Mo2IrCo [P4/mmm] / RPA@r2SCAN / E_form -0.10 eV/atom